Computed values

[HSE06] Rb2PbCd2Te4 in C2/m, on the lattice of Rb2PbCd2Se4: calculated E_gap = 1.65 eV
[PET-OMat-S (machine-learned potential)] AgInSn2 in P4/mmm, +4.5% shear strain between [100] and [001]: lowest zone-center optical phonon frequency (negative if imaginary) = 35.80 cm^-1